Calculated properties

| Formula | Case | Functional | Remark | Result |
|---|---|---|---|---|
| β-Si3N4(0001) surface with 6.0 OH groups and 6.0 NH groups per nm² | etch step (*N)2(*NH)Si(OH) + H2O(g) → (*N)2Si(OH)2···*NH2 (H2O adding across the Si-N back bond (to *NH)), 1.50 nm² slab model | r2SCAN+rVV10 | the surface is metastable, as it has a lower form; charges from the smooth valence density | total Bader charge of the atoms that came from the gas (at the transition state) -0.19 e; total Bader charge of the atoms that came from the gas (with the products adsorbed) -0.32 e |
| GaN(10-10), with one NH2 on each top Ga and one H on each top N | etch step *NH + HCl(g) → Cl (on 1 Ga) + *NH-H (HCl splitting its H-Cl bond), 0.99 nm² cell | r2SCAN+rVV10 | charges from the smooth valence density | total Bader charge of the atoms that came from the gas (with the products adsorbed) -0.29 e |
| OH-functionalized amorphous SiO2 at 4.1 OH/nm² | etch step (*O)3SiF + NH3(g) → (*O)2SiF(NH2) + *OH (NH3 breaking the Si-O back bond), Si center, neighbors before reaction F (1.58 Å), O (1.60 Å), O (1.61 Å) and O (1.63 Å), scission of the 1.61 Å bond, 1.45 nm² cell | r2SCAN+rVV10 | one patch of a glass that a learned potential made; one site of one small amorphous model; the reference surface relaxed to a lower form; the surface is metastable, as it has a lower form; charges from the smooth valence density | total Bader charge of the atoms that came from the gas (with the products adsorbed) -0.02 e |
| bare (110) face of GaP | reaction AsH3(g) → AsH2* + H* (dissociative adsorption; AsH2 goes to the Ga atom and H to the P atom) at two bonded surface atoms (bare Ga and bare P), lateral cell size 1.25 nm² | r2SCAN+rVV10 | charges from the smooth valence density | total Bader charge of the atoms that came from the gas (at the transition state) -0.04 e; total Bader charge of the atoms that came from the gas (with the products adsorbed) -0.62 e |
| 4H-SiC(0001), with one OH on each top Si atom | etch step (*C)3Si(OH) + HF(g) → (*C)2SiF(OH) + *CH (HF breaking the Si-C back bond), 0.98 nm² cell | r2SCAN+rVV10 | on the hexagonally stacked one of this polytype's two terraces; charges from the smooth valence density | total Bader charge of the atoms that came from the gas (at the transition state) -0.24 e; total Bader charge of the atoms that came from the gas (with the products adsorbed) -0.96 e |
| fluorinated β-Ga2O3(010), with 2.9 terminal F and 8.7 bridging F per nm² | etch step *GaF2 + HCl(g) → *GaF2-Cl + H (on 1 F) (HCl splitting its H-Cl bond), at a site with one Ga that starts bonded to F at 1.75, F at 1.99, O at 1.87, O at 1.87 and O at 2.05 Å, 1.37 nm² cell | r2SCAN+rVV10 | the path only exchanges a proton, and ends with the molecule whole; the surface is metastable, as it has a lower form; charges from the smooth valence density | total Bader charge of the atoms that came from the gas (at the transition state) 0.05 e; total Bader charge of the atoms that came from the gas (with the products adsorbed) 0.19 e |
| unfunctionalized a-InGaZnO4 | reaction H2O → OH* + H* (dissociative adsorption), lateral cell size 1.16 nm² | r2SCAN+rVV10 | one patch of a glass that a learned potential made; charges from the smooth valence density | total Bader charge of the atoms that came from the gas (at the transition state) 0.00 e; total Bader charge of the atoms that came from the gas (with the products adsorbed) 0.00 e |
| bare (-111) surface of monoclinic ZrO2 | etch step CH2F2(g) → CH2F (on 1 O) + F (on 1 Zr) (CH2F2 breaking its C-F bond), 1.33 nm² slab model | r2SCAN+rVV10 | charges from the smooth valence density | total Bader charge of the atoms that came from the gas (at the transition state) -0.11 e; total Bader charge of the atoms that came from the gas (with the products adsorbed) -0.17 e |
| bare MgO(100) | etch step CF3I(g) → CF3 (on 2 Mg and 1 O) + I (on 2 Mg) (CF3I breaking its C-I bond), 1.41 nm² cell | r2SCAN+rVV10 | charges from the smooth valence density | total Bader charge of the atoms that came from the gas (at the transition state) -0.45 e; total Bader charge of the atoms that came from the gas (with the products adsorbed) -0.37 e |
| adsorbate-free bixbyite In2O3(111) | etch step F2(g) → F (on 1 In and 1 O) + F (on 2 In) (F2 breaking its F-F bond), 1.78 nm² slab model | r2SCAN+rVV10 | charges from the smooth valence density | total Bader charge of the atoms that came from the gas (with the products adsorbed) -1.07 e |
| fluorinated bixbyite Y2O3(111) surface with 3.1 bridging F/nm² | etch step HF(g) → F (on 3 Y) + H (on 1 O) (HF splitting its H-F bond, starting over Y and O), 1.94 nm² slab model | r2SCAN+rVV10 | charges from the smooth valence density | total Bader charge of the atoms that came from the gas (with the products adsorbed) -0.22 e |
| AlN(0001), with three F for every four top Al atoms | etch step *AlF2 + HF(g) → *AlF2-F + H (on 1 N) (HF splitting its H-F bond), 1.00 nm² slab model | r2SCAN+rVV10 | the polar slab has an unscreened field; charges from the smooth valence density | total Bader charge of the atoms that came from the gas (at the transition state) -0.14 e |
| amorphous Al2O3 with 7.2 F per nm² | etch step *AlF + HCl(g) → *AlF-Cl + H (on 1 O) (HCl splitting its H-Cl bond), at a site with one Al that starts bonded to F at 1.78, O at 1.80, O at 1.88, O at 1.88 and O at 1.88 Å, 1.11 nm² cell | r2SCAN+rVV10 | one patch of a glass that a learned potential made; one site of one small amorphous model; the surface is metastable, as it has a lower form; charges from the smooth valence density | total Bader charge of the atoms that came from the gas (at the transition state) -0.07 e |
| pristine rutile SnO2(110) | etch step HCl(g) → Cl (on 1 Sn) + H (on 1 O) (HCl splitting its H-Cl bond, starting over Sn and O), 1.29 nm² slab model | r2SCAN+rVV10 | sensitive to the slab's thickness; charges from the smooth valence density | total Bader charge of the atoms that came from the gas (with the products adsorbed) 0.08 e |
| bare anatase TiO2(101) | etch step SOCl2(g) → Cl (on 1 Ti) + SOCl (on 1 O and 1 Ti) (SOCl2 breaking its S-Cl bond), 1.16 nm² cell | r2SCAN+rVV10 | charges from the smooth valence density | total Bader charge of the atoms that came from the gas (at the transition state) -0.10 e; total Bader charge of the atoms that came from the gas (with the products adsorbed) 0.10 e |